crystal & space group & method & result \\
\hline
FeNi4Al & No. 12 & r2SCAN meta-GGA & ⟨V_Bader⟩(Fe) 10.4 Å³; ⟨V_Bader⟩(Ni) 12.8 Å³; ⟨V_Bader⟩(Al) 5.4 Å³ \\
MoMnCo & No. 74 & r2SCAN meta-GGA & unscreened free-carrier plasma energy ħω_p 3.47 eV; minimum unscreened plasma energy over polarizations 3.37 eV; position of the lowest plasmon resonance 9.99 eV; solar absorptance of an opaque sample 36 %; visible light transmission (VLT) through a 10 nm film 11 %; hyperbolic bandwidth 0.00 eV \\